DFT results

r²SCAN predicts that O migration by the interstitial mechanism in NbSi2 [P6222] (at the highest saddle for diffusion in three dimensions, O next to 2 Si and 1 Nb) has a shortest O-Si interatomic distance of 1.70 Å, a shortest O-Nb interatomic distance of 2.03 Å, a distance between the O atom and the closest Si site of the perfect lattice of 1.43 Å and an O jump distance of 3.08 Å.